Calculated properties

crystal  functional  remark  shortest silicon-silicon bond from adsorbate to surface [Å]  shortest Si–Mo bond length between adsorbate and surface [Å]  shortest I–Mo bond length between adsorbate and surface [Å]  r(Si–H) within the adsorbate [Å]  r(Si–I) within the adsorbate [Å]
SiHI(ads) on the mixed Mo–Si termination of tetragonal MoSi2(110)  rev-vdW-DF2  some starts fell apart, so it may be short-lived  2.32  2.49  2.89  1.51  2.83